Within r2SCAN+rVV10//rev-vdW-DF2, surface-bound MoO2I2 on silicon-terminated Mo5Si3(110) (remark: the same calculation in rev-vdW-DF2 missed its lab check on binding energies) is found to have a harmonic free energy of adsorption at 10 Pa (200 °C) of -2.27 eV, a harmonic free energy of adsorption at 10 Pa (300 °C) of -1.97 eV and a harmonic free energy of adsorption at 10 Pa (400 °C) of -1.68 eV.

CH3NCH2 adsorbed on Si-terminated t-MoSi2(112) was studied in RPBE//rev-vdW-DF2 (remark: the same calculation in rev-vdW-DF2 missed its lab check on binding energies), where its harmonic free energy of adsorption at 10 Pa (200 °C) equals 0.53 eV, its harmonic free energy of adsorption at 10 Pa (300 °C) equals 0.80 eV and its harmonic free energy of adsorption at 10 Pa (400 °C) equals 1.07 eV.